Calculated properties

gas-phase dissociative ionization e⁻ + BH(OEt) → BH⁺ + OEt + 2 e⁻ / r2SCAN-D4//ωB97X-D3(BJ) (remark: not checked against measurements; a structure keeps a stray imaginary mode) / thermochemical onset at 0 K 14.73 eV